First-principles data

r2SCAN+D3(BJ)-ATM+SOC gives ScTlGeBr₆ [P312, #149] (remark: doubtful) a hole mass (harmonic mean over directions) of 4.098 m_e.

HSE predicts that the (10-10) surface plane of Fe₃As [P6₃/mmc, #194] (13.0 Å thick) (remark: doubtful) has a work function of 4.5 eV.

HSEsol predicts that the (100) surface plane of BaMg₂PtAu [I4mm, #107] (8.7 Å thick) has a computed band gap of 0.0 eV.

SevenNet-0 (machine-learned potential) gives a neutral Te-on-Sn antisite in MgCu2SnTe4 [P-42m] (32-atom cell, from the pure elements) a defect formation energy of 0.8 eV.

HSE12s gives the (110) surface of AgHS [Ama2] (10.8 Å film) a computed band gap of 2.7 eV.

vdW-DF-cx gives CrInSe3 [Cmc21] a largest spin moment on one atom of 3.033 μB.

GGA-PBEsol gives silicon-site boron (site 4 of 5) in Ge₂Si₅C [Cm, #8] (1 out of 30) a substitution energy of 1.5 eV.

r²SCAN predicts that a neutral Mo-on-Cu antisite in Cu2MoTe4 [I-4] (35-atom cell) has a net spin moment of the cell of 1 μB and a largest spin moment on one atom of 0.677 μB.